Simulation summary

formula & space group & system & theory & remark & ΔBE(P 2p) vs. defect-free bulk [eV] \\
\hline
zinc blende gallium(III) phosphide & F-43m & nearest-neighbor Mg_Ga–H_i pair, charge 0, atom: P with 3 Ga at 2.32 to 2.34 Å and 1 Mg at 2.39 Å, 2.4 Å from the defect & HSE06 ΔSCF on r2SCAN geometries & such values missed their lab check, which had only other elements; one k-point can split like atoms by about 0.3 eV & -0.48 \\